Computed values

Within r²SCAN+D3(BJ)-ATM, a neutral missing aluminum atom (next to 4 Cu and 4 Rh) in Rh₃CuAl₄ [Pmmm] (32-atom cell) is found to have a density of states within about 0.4 eV of the Fermi energy of 0.377 states/eV per atom.
Neutral antisite selenium on the sulfur sublattice (site 2 of 3) in a sheet of NbWS₃Se (36-atom cell) was studied in rev-vdW-DF2, where its density of states within about 0.4 eV of the Fermi energy equals 0.434 states/eV per atom.
A barium-on-calcium substitution (4-fold site) in Ca₅Ga₃ [Fmmm] (1 in 20) was studied in r²SCAN+SOC, where its density of states within about 0.4 eV of the Fermi energy equals 0.715 states/eV per atom.
Within HSEsol, Cd substituting for Pd (8-fold site) in Mg3Pd4Al2 [P-3m1] (1 in 16) is found to have a density of states within about 0.4 eV of the Fermi energy of 0.279 states/eV per atom.
A gold-on-palladium substitution (next to 7 Mg, 6 Pd and 1 Sn) in Mg₅Pd₆Sn [P2/m] (1 in 12) was studied in optB86b-vdW, where its density of states within about 0.4 eV of the Fermi energy equals 0.374 states/eV per atom.
A neutral missing aluminum atom (site 2 of 2) in BaPtAl₂ [R3m] (32-atom cell) was studied in v2-sregTM, where its density of states within about 0.4 eV of the Fermi energy equals 0.651 states/eV per atom.
As substituting for V in VPt3 [Pm-3m] (12.5% As) was studied in r2SCAN, where its density of states within about 0.4 eV of the Fermi energy equals 0.892 states/eV per atom, its spin polarization ratio near the Fermi energy equals 51.34 %, its total spin moment per cell equals 10.21 Bohr magnetons and its maximum local spin moment equals 1.795 Bohr magnetons.
A barium-on-titanium substitution in γ-titanium aluminide [P4/mmm] (1 in 16) was studied in optB88-vdW, where its density of states within about 0.4 eV of the Fermi energy equals 0.890 states/eV per atom.
BaPdMnGa [Cm] was studied in r2SCAN, where its density of states within about 0.4 eV of the Fermi energy equals 0.457 states/eV per atom, its spin polarization ratio near the Fermi energy equals 20.08 % and its maximum local spin moment equals 4.083 Bohr magnetons.
Within HSE06, neutral antisite niobium on the rhodium sublattice (site 1 of 4) in Nb₃Rh₇ [P1̄] (30-atom cell) is found to have a density of states within about 0.4 eV of the Fermi energy of 0.508 states/eV per atom.
Ga substituting for W in WRh3 [P63/mmc] (25% Ga) was studied in M06-SX, where its density of states within about 0.4 eV of the Fermi energy equals 0.445 states/eV per atom.
Within LDA, HfTiSe3Te [P21/m] is found to have a density of states within about 0.4 eV of the Fermi energy of 0.415 states/eV per atom.
Neutral antisite calcium on the magnesium sublattice in Ca₂MgZn₃ [R3̄m] (24-atom cell) was studied in PBEsol, where its density of states within about 0.4 eV of the Fermi energy equals 0.602 states/eV per atom.
C substituting for N (site 2 of 3) in Cr3N2 [C2/m] (1 in 18) was studied in r2SCAN, where its density of states within about 0.4 eV of the Fermi energy equals 0.776 states/eV per atom.
A tellurium-on-tantalum substitution (site 2 of 2) in 6R-tantalum diselenide [R3m] (1 in 8) was studied in r2SCAN, where its density of states within about 0.4 eV of the Fermi energy equals 0.439 states/eV per atom.
Within HSE06, Y₄SbP₂Bi [P4/mmm] is found to have a density of states within about 0.4 eV of the Fermi energy of 0.063 states/eV per atom.
HfTa₄Nb₂C₇ [C2/m] was studied in r2SCAN, where its density of states within about 0.4 eV of the Fermi energy equals 0.295 states/eV per atom.
Within PBEsol, a gold-on-silver substitution in Ru₆CoAg [P4/mmm] (1 in 4) is found to have a density of states within about 0.4 eV of the Fermi energy of 1.261 states/eV per atom.
Ti₄VAl₂C₃ [R3m] was studied in HISS, where its density of states within about 0.4 eV of the Fermi energy equals 0.287 states/eV per atom.
AgCu2Zn3 [P4/mmm] was studied in HISS, where its density of states within about 0.4 eV of the Fermi energy equals 0.179 states/eV per atom.
Mo5Ag2 [I4/mmm] was studied in HSE06, where its density of states within about 0.4 eV of the Fermi energy equals 0.633 states/eV per atom.
An iron-on-titanium substitution in dititanium carbide [I4₁/amd] (1 in 16) was studied in HISS, where its density of states within about 0.4 eV of the Fermi energy equals 0.335 states/eV per atom, its spin polarization ratio near the Fermi energy equals 8.68 %, its total spin moment per cell equals 3.656 Bohr magnetons and its maximum local spin moment equals 3.192 Bohr magnetons.
A lutetium-on-indium substitution in indium bismuthide [P4/nmm] (25% Lu) was studied in HSE12s (remark: doubtful: it relaxed to a cell whose proportions differ from the given one's by over 8%), where its density of states within about 0.4 eV of the Fermi energy equals 0.279 states/eV per atom.
Hf₂TaAg [Ama2] was studied in AM05, where its density of states within about 0.4 eV of the Fermi energy equals 0.782 states/eV per atom.
A rhodium-on-ruthenium substitution in modified-fluorite ruthenium(IV) oxide (1 in 8) was studied in PBEsol, where its density of states within about 0.4 eV of the Fermi energy equals 0.486 states/eV per atom.
Within PBEsol, a neutral Cr vacancy (site 1 of 2) in Cr2TiW2N5 [P3m1] (40-atom cell) is found to have a density of states within about 0.4 eV of the Fermi energy of 0.484 states/eV per atom, a spin polarization ratio near the Fermi energy of 4.14 %, a total spin moment per cell of 2.318 Bohr magnetons and a maximum local spin moment of 0.561 Bohr magnetons.
Within HSE06, ScZr₂Fe [P4mm] is found to have a density of states within about 0.4 eV of the Fermi energy of 0.540 states/eV per atom.
CoAu₂In₂ [P3m1] was studied in PBEsol, where its density of states within about 0.4 eV of the Fermi energy equals 0.764 states/eV per atom, its spin polarization ratio near the Fermi energy equals -43.77 % and its maximum local spin moment equals 1.065 Bohr magnetons.
Neutral antisite tungsten on the molybdenum sublattice in Ta₆WMo [I4/mmm] (32-atom cell) was studied in r2SCAN, where its density of states within about 0.4 eV of the Fermi energy equals 1.042 states/eV per atom.
Within PBEsol, a manganese-on-aluminum substitution in TiCu₂Al [Fm3̄m] (1 in 8) is found to have a density of states within about 0.4 eV of the Fermi energy of 0.482 states/eV per atom, a spin polarization ratio near the Fermi energy of -16.42 %, a total spin moment per cell of 3.69 Bohr magnetons and a maximum local spin moment of 3.408 Bohr magnetons.
LaHfGe₃ [P6₃/mmc] was studied in r²SCAN+SOC, where its density of states within about 0.4 eV of the Fermi energy equals 0.232 states/eV per atom.
Within PBEsol, Co substituting for Ti in L12 TiPt3 [Pm-3m] (1 in 8) (remark: doubtful) is found to have a density of states within about 0.4 eV of the Fermi energy of 0.584 states/eV per atom.